Crystal; Symmetry; System; Method; Remark; Result
GaAs; -; Taᵢ defect, charge +1, spin 1, about C3v symmetry, nucleus: As with 4 Ga at 2.38 to 2.46 Å, 5.08 Å from the atom with the most spin, mean of 3 alike; HSE06; "the isotropic part lacks core polarization; in a test radical the isotropic part was over 25% off the all-electron value"; "isotropic ⁷⁵As hyperfine coupling a 22.8 MHz; axial ⁷⁵As hyperfine coupling b (A∥ = a + 2b) 1.17 MHz"
monoclinic HfO₂; P2₁/c; Hᵢ-Ca_Hf complex, spin-polarized, total moment 1 μB at charge state +2 and 0 μB at charge state +1; DD-r²SCAN + one-dimensional multiphonon theory with HSE06 coupling; "the same atoms are lower as another defect; the host also self-traps holes; from an extrapolated curve; such values missed their lab check badly, and real capture can be far faster"; direct multiphonon capture cross-section at 300 K (hole capture at charge +1) 3.3e-17 cm²
hexagonal (wurtzite) ZnO(101̄0), starting from the bare surface, with 2 Cl in place of O at 1.5 per nm²; -; recoil ejection of ZnCl from the surface, Zn at z_top − 2.85 Å (z_top = highest atom), ZnCl kicked as one unit along the outward normal with its shared ligands, bonded to the surface via 2 Zn-O, 1 Zn-Cl and 2 Cl-Zn, A = 1.34 nm², T = 0 K, 6.541 eV recoil, single trajectory, fragment = kicked atoms + ligands that went with them − any that came off; r²SCAN molecular dynamics; -; "force pulling the departing fragment back (at 165.17 fs) 0.76 eV/Å; force pulling the departing fragment back (at 207.17 fs) 0.87 eV/Å; force pulling the departing fragment back (at 264.17 fs) 0.30 eV/Å"
a-ZnSnO₃; -; reaction Zn-O + HF → Zn-F + H-O of one molecule with one Zn-O bond, reaction at one typical 1.99 Å bond, where the attacked Zn has 4 O ligands and the departing O binds 4 Zn at 90°, 109° and 113° to that bond; r²SCAN+rVV10; "this method missed its lab check on reaction energies; a learned potential made the glass; other bonds change too; the search is unsure in glasses with a metal; the molecule falls apart with no barrier"; "free energy of reaction (each gas at 1 bar, 25 °C) 0.46 eV; free energy of reaction (each gas at 1 bar, 400 °C) 1.05 eV; free energy of reaction (each gas at 1 bar, 900 °C) 1.80 eV"